Q: What does r²SCAN give for an O atom (bonded to 2 In and 1 Zn; 3.65 Å from the defect) at an O vacancy (charge +2; the missing O was bonded to 2 In and 1 Zn; nearest metals Zn at 2.1 Å, In at 2.2 Å, In at 2.4 Å, Ga at 3.1 Å and Ga at 3.4 Å) in InGaZnO4 in the amorphous state (remark: not checked against measurements; a learned potential made the glass; without the cell's charged background, about 0.2 eV higher per unit of positive charge; with the core hole its sign may differ)?
A: The initial-state ΔBE(O 1s) vs. the O mean in the defect-free film is -0.17 eV and the initial-state O 1s core-level binding energy shift relative to the same atom in the defect-free structure is 0.24 eV.